Task: estimate the HSE06 result for orthorhombic K₄SiGeAs₄ (space group I222).
Answer: formation energy from the elements -0.50 eV per atom

Task: estimate the LDA result for chalcopyrite ZnSnN₂ (space group I-42d) (remark: doubtful: the gap is so narrow that the bands may be crossed or inverted).
Answer: theoretical direct gap Eg,dir 0.077 eV